{"formula": "adsorbed Au monomer on compressively strained Cu(111) (3%, biaxial)", "xc": "r²SCAN+rVV10", "nearest-neighbor Cu distance at the lowest-energy site [Å]": 2.50, "perpendicular height over the clean surface's highest atom, in the most favorable site [Å]": 2.02, "Bader charge at the lowest-energy site [e]": -0.28, "magnitude of the Hirshfeld atomic spin population N↑ − N↓ of the adatom at the minimum-energy site [μ_B]": 0.00, "hcp−fcc hollow-site energy difference [eV]": 0.011}